First-principles data

Within DFT (PBEsol), (Ca, Zr) co-substituted perovskite BaTiO3 (2 Ca on Ba sites and 2 Zr on Ti sites per 8 formula units) (single quasi-random supercell, zero stress) (remark: not checked against measurements) is found to have an energy relative to 0.75 perovskite BaTiO3 + 0.25 perovskite CaZrO3 of 117.8 meV per formula unit.